Computed values

MoV₃O₈ [Cm], under an applied pressure of 3 GPa; vdW-DF-C09; N(E) within ~0.4 eV of E_F 0.412 states/eV per atom
tetragonal tungsten disilicide; r2SCAN meta-GGA; density 9.893 g/cc; nearest-neighbor distance averaged over all atoms 2.591 Å; a 3.213 Å; unit cell dimension c 7.805 Å; minimum distance from W to any other atom 2.612 Å; vs experiment: density = 9870 kg/m³ (C11b), a = 3.212, c = 7.88 Å (tetragonal)
RbSnClI₂ [P4/mmm], under an applied pressure of 4 GPa; PBE+D3(BJ); mean atomic volume 36.5 Å^3/atom
AgCo2 [P-3m1]; DFT (PBEsol) (remark: doubtful: it includes the strain energy of another functional's geometry); heat of formation 0.30 eV per atom
R-Nb2O5 [C2/m]; DFT (PBE) (remark: doubtful: the pseudopotential, basis or grid may have caused an error); a 12.90 Å; unit-cell parameter b 3.835 Å; unit cell dimension c 4.034 Å; density 4.422 g/cc; nearest-neighbor distance averaged over all atoms 1.848 Å; d_min(Nb–first shell) 1.758 Å; vs experiment: Nb2O5 (monoclinic): density = 4.6 g/cm³
ordered PbSe₀.₅Te₀.₅ [Pm]; MS2 (remark: doubtful); m_e* 0.13 m₀
NiZnSn₂ [P-3m1]; PET-OMat-S (machine-learned potential); mean atomic volume 19.7 Å^3/atom
NbW₃S₈ [P-6m2]; GFN1-xTB (tight binding); mean atomic volume 16.9 Å^3/atom
Ag₅FBr₄ [I4/mmm]; GFN1-xTB (tight binding); m_e* 0.87 m₀
ordered W₀.₅Mo₀.₅PI [Pmc2₁], uniaxial [001] strain of +2%; DFT-LDA; calculated band gap E_g 0.00 eV
ordered ZnGa₀.₅Al₁.₅O₄ [Cm], (001) in-plane biaxial strain of -0.75%; DFT (PBE); maximum first-shell bond length around aluminum 2.073 Å; out-of-plane strain normal to (001) 0.853 %
BaYbPBr [R3m], uniaxial [0001] strain of -1.2%; PET-OMat-S (machine-learned potential) (remark: doubtful: it relaxed to a cell whose proportions differ from the given one's by over 8%); E_strain 0.310 meV per atom; axial stress under uniaxial loading (tensile positive) -0.312 GPa
tungsten dinitride (WN₂) [Fd-3m], uniaxial [001] strain of +3%; DFT (PBE) (remark: doubtful); hole eff. mass (directional harmonic avg.) 0.220 m₀
Al5B2N7 [R3m], on the lattice of Ga5B2N7; mBJ; calculated lowest direct bandgap 4.550 eV
K₂LiLuCl₆ [R-3m]; r2SCAN meta-GGA; hole eff. mass (directional harmonic avg.) 1.619 m₀
TaWSe₂Te₂ [P3m1], (0001) in-plane biaxial strain of +0.75%; PBE+D3(BJ) (remark: doubtful); N(E) within ~0.4 eV of E_F 0.453 states/eV per atom